We ran PBEsol on Al16Rh7Hf6 (Fm-3m, cubic) and found that its formation energy is -0.8 eV per atom.
We ran r2SCAN on vanadium antimonate (VSbO4) (I4_1md, tetragonal) and found that its formation energy is -2.1 eV per atom.